Computed values

bare Rh(111), In atom (in C2H6In; bonded to 2 C, and to 3 Rh of the surface) of the adsorbed product of the step InMe3 → InMe2* + Me*, coverage 1.01 per nm² by r2SCAN on r2SCAN+rVV10 geometries (remark: the product may have lower forms) → In Bader charge (ground state) 0.97 e, In Bader charge (core-hole state, incl. hole charge) 1.11 e, increase in the adsorbate's Bader electron population with the core hole (an overestimate of the charge transfer) 0.84
copper (space group Fm-3m), [111] tensile test at a constant confining pressure of 4 GPa, other stresses relaxed, stress and strain measured from the hydrostatically compressed state by DFT (PBEsol) → Cauchy stress at 1% tensile strain 2.54 GPa, Cauchy stress at 2.5% tensile strain 6.17 GPa, Cauchy stress at 5% tensile strain 11.6 GPa, Cauchy stress at 7.5% tensile strain 16.3 GPa, Cauchy stress at 10% tensile strain 20.2 GPa
the reaction Mo(cyclo[CCHCHCHCH])* → Mo* + cyclo[CCHCHCHCH]* on Mo(321) by RPBE//rev-vdW-DF2 → Ea from the adsorbed reactant 0.11 eV
zinc-blende boron monophosphide, O on the P site (O_P), growth conditions chosen to minimise the dopant's formation energy, chemical potentials of -4.06 eV (O) and -0.7 eV (P) referenced to the elements by r2SCAN with HSE06 band edges (remark: not checked against measurements) → E_f(q = +1, EF = E_VBM) 3.79 eV, E_f(q = 0, EF = E_VBM) 4.54 eV, formation energy for EF in the middle of the band gap 4.54 eV
wolfram (space group Im-3m), compressive loading in the [111] direction, uniaxial stress state by r2SCAN meta-GGA (remark: past the first instability in r2SCAN) → strain energy at 18% compressive strain 1275.5 meV per atom, strain energy at 20% compressive strain 1693.8 meV per atom, strain energy at 22% compressive strain 2207.4 meV per atom, strain energy at 24% compressive strain 2844.6 meV per atom, strain energy at 26% compressive strain 3637.6 meV per atom, strain energy at 28% compressive strain 4617.6 meV per atom
vacancy-compensated Ga-doped Pca2₁ ZrO2, Ga on 6.25% of cation sites and vacancies on 1.56% of O sites, film orientation (001), biaxial strain -1%, alloy model: one Zr30Ga2O63 SQS, domain state: single, tensor axes: 1 = long axis, 3 = P direction from the fluorite reference by DFT-LDA (remark: not checked against measurements) → piezoelectric modulus d33,f of a laterally clamped film along the surface normal -2.53 pm/V
vacant O site near the boundary between non-crystalline Al2O3 and non-crystalline In3GaZn2O8, within non-crystalline Al2O3, 1.3 Å from interface no. 1 by HISS (remark: one site in one model; one charge is only metastable; the same calculation in HSE06 missed its lab check) → defect level (+1/0) above EV of a-In3GaZn2O8 3.37 eV
gaseous GeH2FCl, name: chlorofluorogermane by PBE0-D3(BJ)//ωB97X-D3(BJ) → vertical ionisation energy (VIE) 11.60 eV
C2H6 adsorbed on Si/Ti-terminated Ti5Si3(0001) by optB88-vdW//rev-vdW-DF2 (remark: the same calculation in rev-vdW-DF2 missed its lab check on binding energies; the program warned about an electronic state) → adsorption Gibbs free energy ΔG_ads(T, p) at T = 200 °C and p = 10 Pa, harmonic approximation 0.66 eV, adsorption Gibbs free energy ΔG_ads(T, p) at T = 300 °C and p = 10 Pa, harmonic approximation 0.87 eV, adsorption Gibbs free energy ΔG_ads(T, p) at T = 400 °C and p = 10 Pa, harmonic approximation 1.08 eV
antiparallel bilayer of WS2 on MoS2 in AbA AcA stacking, stacking listed bottom to top, anions in uppercase, layers strained to a common in-plane lattice constant by rev-vdW-DF2 (remark: not checked against measurements) → electrostatic potential of the top vacuum region relative to the bottom one 16.4 mV
amorphous InGaZnO4, In atom (neighbours O at 2.06, 2.09, 2.13, 2.18 and 2.27 Å; nearest metal Ga at 2.95 Å; 5.28 Å from the defect) at an O vacancy holding one H (charge 0; as H on metal; the missing O was bonded to 2 In and 1 Zn; nearest metals In at 1.9 Å, In at 2.2 Å, Zn at 2.4 Å, Ga at 3.4 Å and Ga at 3.6 Å) by r2SCAN meta-GGA (remark: a learned potential made the glass; it may ionize in a larger cell; this form is never the stable one in HSE06) → s-like net spin within the atom's PAW radius 0.003 electrons, atomic p spin population (PAW sphere) 0.001 electrons, d spin density integrated over the atom's PAW sphere 0.000 electrons
gas-phase reaction Sn(SiH3)Cl3 → SnCl3 + SiH3 by CCSD(T)//PBE0-D3(BJ) → bond-breaking enthalpy at 298 K 271.1 kJ mol⁻¹